Calculations on orthorhombic Ag3NaTe4 [Pnma] with r²SCAN+rVV10 with independent particles and HSE06's gap, at long wavelengths yield a Δn(ω→0) in the IPA of 0.823 and a n(0) (IPA) of 3.51.
With r²SCAN+rVV10 with independent particles and HSE06's gap, at long wavelengths, we obtain for beta-ZrNCl a Δn(ω→0) in the IPA of 0.117 and a n(0) (IPA) of 2.31.
Calculations on tetragonal Al2SrTe4 [I422] with r²SCAN with independent particles and HSE06's gap, at long wavelengths yield a Δn(ω→0) in the IPA of 0.191 and a n(0) (IPA) of 2.56.
Calculations on tetragonal SnCa3Te4 [I4/mmm] with r²SCAN+rVV10 with independent particles and HSE06's gap, at long wavelengths yield a Δn(ω→0) in the IPA of 0.638 and a n(0) (IPA) of 3.29.
Calculations on cubic Sn2ClF3 [P2_13] with r²SCAN with independent particles and HSE06's gap, at long wavelengths yield a Δn(ω→0) in the IPA of 0.000 and a n(0) (IPA) of 1.94.
Calculations on NaTaMoO6 [R3] with r²SCAN with independent particles and G0W0's gap, at long wavelengths yield a Δn(ω→0) in the IPA of 0.114 and a n(0) (IPA) of 2.21.
Calculations on hexagonal Rb2Te [P6_3/mmc] with r²SCAN with independent particles and HSE06's gap, at long wavelengths yield a Δn(ω→0) in the IPA of 0.050 and a n(0) (IPA) of 2.04.
Calculations on Cu2ZnI2Cl4 [P2] with r²SCAN+rVV10 with independent particles and HSE06's gap, at long wavelengths yield a Δn(ω→0) in the IPA of 5.446 and a n(0) (IPA) of 4.43.
Calculations on monoclinic Cd2AsO4F [C2/c] with r²SCAN with independent particles and HSE06's gap, at long wavelengths yield a Δn(ω→0) in the IPA of 0.019 and a n(0) (IPA) of 1.76.
Calculations on monoclinic InSb2Se4Cl [C2/m] with r²SCAN+rVV10 with independent particles and HSE06's gap, at long wavelengths yield a Δn(ω→0) in the IPA of 0.352 and a n(0) (IPA) of 3.31.
With r²SCAN+rVV10 with independent particles and G0W0's gap, at long wavelengths, we obtain for SbTeI [C2/m] a Δn(ω→0) in the IPA of 0.568 and a n(0) (IPA) of 3.35.
Calculations on rhombohedral BaNa2Rb2P2 [R-3m] with r²SCAN+rVV10 with independent particles and HSE06's gap, at long wavelengths yield a Δn(ω→0) in the IPA of 0.012 and a n(0) (IPA) of 2.60.